{"compound": "C4Br4S3", "space_group": "P-1", "system": "at 2 GPa", "method": "DFT (LDA)", "conduction-band effective mass [m_0]": 1.41}
{"compound": "BaAgBiTe3", "space_group": "P2_1/m", "method": "PET-MAD-S 1.6 (machine-learned potential)", "cell volume per atom [Å^3/atom]": 35}
{"compound": "Ca2Ni3CuGaSi", "space_group": "P3m1", "method": "DFT-PBEsol", "DOS near E_F (about ±0.2 eV) [states/eV per atom]": 0.513, "G_VRH [GPa]": 40.13, "aggregate Young's modulus Y (VRH) [GPa]": 102.5, "stiffness matrix element C11 [GPa]": 199.1, "stiffness matrix element C12 [GPa]": 70.83, "stiffness matrix element C13 [GPa]": 24.36}
{"compound": "Pd2Ni12CuAg", "space_group": "Cmmm", "method": "BEEF-vdW", "DOS near E_F (about ±0.4 eV) [states/eV per atom]": 1.393, "spin polarization near the Fermi level [%]": -65.11, "maximum atom-resolved spin moment [μ_B]": 0.660}
{"compound": "CuGa2Te4", "space_group": "Ama2", "method": "DFT-PBEsol", "heat of formation [eV/atom]": -0.2}
{"compound": "PtNi4", "space_group": "I4/mmm", "system": "spins ferromagnetic", "method": "LDA (VWN)", "DOS near E_F (about ±0.4 eV) [states/eV per atom]": 1.641, "spin polarization near the Fermi level [%]": -48.60, "maximum atom-resolved spin moment [μ_B]": 0.653}
{"compound": "ordered HgS0.6Se0.4", "space_group": "Cm", "system": "+2.4% uniaxial strain along [010], other dimensions held", "method": "DFT-PBEsol", "energy difference ΔE with respect to the unstrained lattice [meV atom⁻¹]": 3.819, "σ (uniaxial, tension positive) [GPa]": 1.934}
{"compound": "Ta5VPt2", "space_group": "P-4m2", "system": "spins alternating (001) planes", "method": "DFT-PBEsol", "DOS near E_F (about ±0.4 eV) [states/eV per atom]": 1.051, "maximum atom-resolved spin moment [μ_B]": 0.002, "energy difference E − E_FM (reference initialized as FM) [meV per V atom]": 12.98}